First-principles data

Task: estimate the RPBE//rev-vdW-DF2 result for Ni(CH2CHCH2)Cp adsorbed on Al-terminated NiAl(100) (remark: the same calculation in rev-vdW-DF2 missed its lab check).
Answer: formation energy (against Ni(CH2CHCH2)Cp(g)) -1.91 eV and formation energy (against Ni(s), CH4(g) and H2(g)) 8.72 eV

Q: What does rev-vdW-DF2 give for HNMe2 adsorbed on bare Nb(110) (non-dissociative adsorption, θ = 0.81 nm⁻²)?
A: The shortest bond from adsorbate N to surface Nb is 2.38 Å.

Task: estimate the LAK on r2SCAN geometries result for an O atom (bonded to 2 In and 1 Ga; 3.79 Å from the defect) at an O vacancy holding one H (charge +1; as H on metal; the missing O was bonded to 3 Ga; nearest metals Ga at 1.6 Å, Ga at 2.8 Å, Ga at 2.9 Å, In at 3.1 Å and Ga at 3.5 Å) in amorphous In-Ga mixed oxide with a molar In-to-Ga ratio of 1:2 (remark: such values missed their lab check; a learned potential made the glass).
Answer: quadrupole coupling C_Q of ¹⁷O 5.26 MHz

Task: estimate the harmonic transition-state theory on RPBE//rev-vdW-DF2 result for the reaction Ru(chd)(CO)3* + O* → Ru(CO)3* + cyclo[CH(O)CH2CH2CHCHCH]* on Ru(0001) (chd: 1,3-cyclohexadiene) (remark: a ligand is bound by another atom than usual; only an estimate, as no saddle converged).
Answer: log10 of the backward rate constant in s⁻¹ (300 °C, per site at unit coverages) -2.7

Q: What does harmonic transition-state theory on rev-vdW-DF2 give for the reaction SiH3CH3* → SiH2CH3* + H* on Ni/Si-terminated NiSi(111) precovered with 1.7 CH2CHCH2 per nm² (1.16 nm² cell) (remark: this method missed its lab check on clean surfaces' barriers)?
A: The log10 of the forward rate constant in s⁻¹ (200 °C) is 11.6, the log10 of the forward rate constant in s⁻¹ (300 °C) is 11.6, the log10 of the forward rate constant in s⁻¹ (400 °C) is 11.6, the log10 of the backward rate constant in s⁻¹ (300 °C, per site at unit coverages) is 2.6 and the log10 of the reaction probability per collision from the gas (300 °C, if the layer doesn't block it) is -0.4.

Q: What does r2SCAN with half a core hole give for an O atom (of a hydroxyl; neighbours Zn at 1.99 Å (which has 4 O), Zn at 1.99 Å (4 O), Zn at 1.99 Å (4 O); H at 1.033 Å; 1.03 Å from the defect) at interstitial H (charge +1; as a hydroxyl; nearest metals Zn at 2.4 Å, Zn at 2.4 Å, Zn at 2.5 Å, Zn at 2.5 Å and In at 3.0 Å) in amorphous In-Zn oxide (In:Zn = 1:3) (1 eV broadening, energy scale calibrated to ZnO's measured peak) (remark: not checked against measurements; a learned potential made the glass; includes a lasting rearrangement of the glass)?
A: The peak cross-section of the O K-edge absorption (1st of 2 peaks) is 0.78 Mb and the peak cross-section of the O K-edge absorption (2nd of 2 peaks) is 1.61 Mb.

Task: estimate the r2SCAN+rVV10 result for a gain peak (mostly the antisymmetric C-H stretch of CH3 bonded to C) in the infrared difference spectrum (after less before, reacting groups only, field normal to the surface, 20 cm-1 line width) of the step O-H* + Ru(EtCp)2 → O-Ru(EtCp)* + EtCpH on hydroxylated α-Al2O3(0001), with 15.3 bridging OH per nm² (1.4 nm² cell) (remark: such values missed their lab check in r2SCAN+rVV10; the product may have lower forms).
Answer: harmonic wavenumber 3093 cm-1

Q: What does ωB97M-V/SMD//B3LYP-D4 give for the second transition state (TS2) in the mechanism by which HCl cleaves the Ti–O bond of Ti(OH)3-OTi(OH)3 (a cluster representing TiO2) in water (3 further explicit waters, etchant at 1 mol/L, its parts already together, a path on which the metal first binds the new group; at this point: Ti-O breaks)?
A: The Ti-O Wiberg bond order (bond to the leaving group) is 0.06, the intrinsic atomic orbital charge on the central Ti is 1.31 e and the intrinsic atomic orbital charge on the leaving O is -0.70 e.

Q: What does HISS give for a Ge dangling bond (backed by two Ge and one O) near the interface of GeO2 on Ge(001) (0.9 Å into the Ge from interface 1, total charge 0, reaction: among the atoms of Ge-H + HCl, a step that breaks Ge-H and O-H and forms Ge-Cl and H-H) (remark: one path at one site in one model; the products have a lower arrangement; not checked against measurements)?
A: The reaction energy (final less initial state) is 1.12 eV.

Q: What does r2SCAN+rVV10 give for the reaction Si-O + HF → Si-F + H-O of one molecule with one Si-O bond in amorphous Na2Si2O5 (at one 1.57 Å bond picked for a low transition state, with the attacked Si bonded to 4 O, and the leaving O to 1 Si and 3 Na at angles of 99°, 101° and 116° to the bond, before the molecule comes) (remark: a learned potential made the glass)?
A: The Bader charge of the attacked Si is 3.24 e and the Bader charge of the leaving O is -1.61 e.

Q: What does r2SCAN give for a pair made of arsenic on the silicon site and a nitrogen interstitial defect in 4H-SiC (4H polytype, charge +1, C1 symmetry, local vibrational mode: the 3rd highest of 4) (remark: may lie within the host's longitudinal optical band)?
A: The share of the mode's kinetic energy (on a C 1.35 Å from the defect's N) is 0.68, the share of the mode's kinetic energy (on the defect's N) is 0.13, the share of the mode's kinetic energy (on a nearby Si) is 0.11 and the share of the mode's kinetic energy (on a nearby As) is 0.02.

Q: What does HSE06 give for a pair made of yttrium on the zirconium site and a missing oxygen atom in HfZrO4 (Pc) (polar orthorhombic phase, Hf and Zr in alternate (001) planes, charge +2, spin 1/2, on the O site with 1 Hf and 2 Zr at a mean 2.11 Å, about C1 symmetry, nucleus: O with 2 Hf at 2.11 to 2.14 Å, 1 O at 2.30 Å and 1 Y at 2.35 Å, with the most spin)?
A: The net p spin on the atom (in its PAW sphere) is 0.479 electrons.

Q: What does LC-ωPBE-D3(BJ)/SMD//B3LYP-D4 give for the aqueous cleavage of the Si-N bond of Si(NHSiH3)2F-NHSiH3 (a cluster model of silicon nitride) by water (helped by acetic acid) (3 further explicit waters, etchant at 1 mol/L, associative path) (remark: this method missed its lab check; in ωB97M-V/SMD it lies below a neighboring minimum, so is no barrier from that side)?
A: The Gibbs energy of the third transition state relative to the separated reactants (H transfer, 25 °C) is 20.3 kJ/mol.

Task: estimate the CCSD(T)//ωB97X-D3(BJ) result for the gas-phase reaction between HfF4 and GeH2 yielding the insertion product Hf(GeH2F)F3 (remark: the same calculation in ωB97M-V missed its lab check on transition metals' reaction enthalpies; the bond is only partly broken in the product).
Answer: reaction enthalpy at 298 K -58.2 kJ/mol

Q: What does ωB97M-V//ωB97X-D3(BJ) give for the gas-phase reaction C6H5NH2 + SiCl(OSiH3)3 → HCl + Si(OSiH3)3(NHC6H5) (second reactant: a molecular model of a chloride; surface modeled: silica) (remark: not checked against measurements)?
A: The Gibbs energy of reaction at 200 °C and 1 bar is 42.4 kJ/mol, the Gibbs energy of reaction at 300 °C and 1 bar is 46.9 kJ/mol and the Gibbs energy of reaction at 400 °C and 1 bar is 51.4 kJ/mol.

Task: estimate the HSE06 on r2SCAN geometries result for an O atom (bonded to 2 In and 1 Ga; 3.12 Å from the defect) at an O vacancy (charge 0; the missing O was bonded to 1 In and 2 Ga; nearest metals Ga at 1.5 Å, In at 1.6 Å, Ga at 2.6 Å, Ga at 3.3 Å and In at 3.4 Å) in amorphous In-Ga mixed oxide with a molar In-to-Ga ratio of 1:1 (remark: such values missed their lab check; a learned potential made the glass).
Answer: quadrupole coupling C_Q of ¹⁷O 5.15 MHz

Task: estimate the optB88-vdW//rev-vdW-DF2 result for SiH3SiH2 adsorbed on Si-terminated NbSi2(10-12) precovered with 6.5 Br per nm² (1.53 nm² cell) (remark: the same calculation in rev-vdW-DF2 missed its lab check on clean surfaces; the surface itself rearranges; the layer rearranges into a higher form than its reference, and a lower one may exist; an adsorbed state may be short-lived; the clean surface was searched harder than the layer).
Answer: change in adsorption energy from the clean surface (positive if weaker) 0.71 eV

Task: estimate the PBEsol on r2SCAN geometries result for the recoil ejection of H from the surface of Si(100)-(2×1), with one H on each dimer atom, then modified (added HF: 5.1 per nm²) (kick along the outward normal to the H atom, which has 1 H-Si bond to the surface and is outermost, 1.18 nm² cell at 0 K) (remark: the same calculation in r2SCAN missed its lab check on differences between elements' cohesive energies).
Answer: frozen-atom removal energy (to take neutral H far away with every atom frozen) 3.87 eV

Q: What does r2SCAN+rVV10 give for the band of the O-H stretch of weakly hydrogen-bonded OH bonded to Si (the higher in wavenumber of 2 such; 3 modes per cell) at the reacting site before the step O-H* + Hf(OMe)4 → O-Hf(OMe)3* + MeOH on α-cristobalite SiO2(101) surface with 4.9 single silanol groups per nm² (simulation cell of 1.6 nm²) (remark: such values missed their lab check in r2SCAN+rVV10)?
A: The harmonic wavenumber (intensity-weighted mean) is 3773 cm-1 and the harmonic wavenumber with D in place of H is 2747 cm-1.

Task: estimate the LC-ωPBE-D3(BJ)/SMD//B3LYP-D4 result for the aqueous cleavage of the Si-O bond of Si(OSiH3)F2-OSiH3 (a cluster model of SiO2) by H3PO4 (1 further explicit water, etchant at 1 mol/L, an alternative to the lowest path found, associative path) (remark: this method missed its lab check).
Answer: Gibbs energy barrier at 25 °C (largest rise from the reactants or any minimum reached first) 63.6 kJ/mol

Q: What does r2SCAN give for a free-standing 1.16 nm thick (101) film of Al3Hf (I4/mmm) (D022 structure, 13 atomic layers, both faces Al-terminated and cut 0.90 Å above the next Al layer, 300 K, current along [1-1-1]) (remark: not checked against measurements; partly reconstructed from the ideal cut)?
A: The ballistic conductance per width (Fermi level shifted by -0.2 eV) is 6.73 G₀/nm, the ballistic conductance per width (Fermi level shifted by -0.1 eV) is 6.16 G₀/nm, the ballistic conductance per width (Fermi level shifted by +0.1 eV) is 4.40 G₀/nm and the ballistic conductance per width (Fermi level shifted by +0.2 eV) is 3.73 G₀/nm.

Task: estimate the HSE06 on r2SCAN+rVV10 geometries result for Sr and Ge co-doped wurtzite GaN (4.17% and 4.17% of cation sites, respectively) (zero stress, one Ga44Sr2Ge2N48 SQS supercell, best unconstrained minimum-energy path found for switching 48 f.u.).
Answer: theoretical band gap (at the transition state) 2.6 eV

Q: What does r2SCAN give for a •Al≡N3 dangling bond with an added F, near the interface of Si3N4 on polar-face Al0.25Ga0.75N (interface 1: metal-face Al0.25Ga0.75N(0001)/Si3N4, 0.7 Å into Al0.25Ga0.75N) (remark: one site in one model; the site was built around H, so may be tight; a lower structure may be missing; not checked against measurements)?
A: The binding energy (positive if bound) relative to interstitial F 6.0 Å into the Al0.25Ga0.75N (Fermi level at the VBM of Al0.25Ga0.75N) is 4.30 eV, the binding energy (positive if bound) relative to interstitial F 6.0 Å into the Al0.25Ga0.75N (Fermi level at mid-gap of Al0.25Ga0.75N) is 4.30 eV and the binding energy (positive if bound) relative to interstitial F 6.0 Å into the Al0.25Ga0.75N (Fermi level at the CBM of Al0.25Ga0.75N) is 3.92 eV.

Q: What does optB88-vdW//rev-vdW-DF2 give for the reaction CH2CHCCH* → CH2CHCC* + H* on Al-terminated Ni2Al3(10-11) (remark: the same calculation in rev-vdW-DF2 missed its lab check)?
A: The activation barrier from the adsorbed reactant is 1.58 eV and the energy of the transition state relative to the gas-phase reactant is -2.07 eV.